DFT results

- K2PdSe2 in Immm: r²SCAN0 theoretical E_g^dir 3.244 eV
- W8Pt in I4/mmm, #139: HSE06 theoretical electronic band gap 0.0 eV
- HgZn2Te3 in Imm2, #44: PBEsol lattice parameter along the a axis 4.387 angstrom, lattice parameter b 13.16 angstrom, unit-cell edge length c 6.226 angstrom, density 6.597 g cm⁻³, average nearest-neighbor distance ⟨d_NN⟩ 2.657 angstrom
- In3GaAs2Sb2 in Amm2, #38, ε_biax = -1% in the (010) plane: r2SCAN largest In–ligand distance in the first coordination shell 2.784 angstrom, strain component in the direction normal to (010) 0.668 %
- Hf3Ta3GeSi2 in P-62m: r2SCAN E_f -0.6 eV atom⁻¹
- NaCdF3 in R3c, #161: TASK median energy of optical transitions 16.54 eV
- LuGe3O6H3 in R3m, #160: PBEsol average volume per atom 14 Å³ per atom
- C6H14F2N2O10Sn2 in P-1, #2, pressure: 1 GPa: sX-LDA theoretical electronic band gap 3.6 eV